DFT results

formula, space group, method, result
MgPtGe, "F-43m, No. 216", r²SCAN, mass density 8.81 g/cm^3; energy above the convex hull of competing phases 31 meV atom⁻¹; E_coh 4.37 eV atom⁻¹; electronic DOS g(E_F) 0.43 per eV per atom
Tl2Cu3O4, "C2/m, No. 12", r2SCAN+rVV10, mass density 8.03 g/cm^3; energy above the convex hull of competing phases 158 meV atom⁻¹; E_coh 3.77 eV atom⁻¹